Compound	System	Method	Remark	Surface-normal KE of NH3 at 10.3 fs [eV]	Surface-normal KE of NH3 at 23.8 fs [eV]	Surface-normal KE of NH3 at 40.3 fs [eV]	Surface-normal KE of NH3 at 64.3 fs [eV]	Surface-normal KE of NH3 at 89.8 fs [eV]	Surface-normal KE of NH3 at 119.8 fs [eV]
AlN(0001), with NH2 on three in four of the top Al atoms and NH3 on the rest	recoil ejection of NH3 from the surface, kick along the outward normal to the group NH3 as a whole, which has 1 N-Al bond to the surface and whose N lies 0.61 Å below the highest atom, 1.00 nm² cell at 0 K, one trajectory after a recoil of 2.618 eV	r2SCAN molecular dynamics	may be off, as the trajectory didn't conserve energy well	1.82	0.93	0.52	0.37	0.28	0.21